1. slab model of the monoclinic Hf0.5Zr0.5O2 (110) surface (P21/c, free-standing, 8 cation layers), Hf and Zr in alternate planes, with 1 NH3 taken up on each face per 38 Å² cell: r2SCAN+rVV10 (remark: not checked against measurements; sensitive to the arrangement of H) average Bader charge on the cations of cation plane 1, counting from the surface of higher vacuum energy 2.59 e, average Bader charge on the cations of cation plane 2, counting from the surface of higher vacuum energy 2.65 e, average Bader charge on the cations of cation plane 3, counting from the surface of higher vacuum energy 2.66 e, average Bader charge on the cations of cation plane 4, counting from the surface of higher vacuum energy 2.66 e, average Bader charge on the cations of cation plane 5, counting from the surface of higher vacuum energy 2.66 e, average Bader charge on the cations of cation plane 6, counting from the surface of higher vacuum energy 2.66 e